Q: What does rev-vdW-DF2 give for Al(CH3CH(CH2)CH3)I adsorbed on Al/Cu-terminated θ-CuAl2(101)?
A: The shortest bond from adsorbate Al to surface Cu is 2.37 Å, the shortest bond from adsorbate Al to surface Al is 2.79 Å, the shortest bond from adsorbate I to surface Al is 3.02 Å, the Al-C bond length within the adsorbate is 1.98 Å, the longest C-C bond length within the adsorbate is 1.54 Å and the Al-I bond length within the adsorbate is 2.65 Å.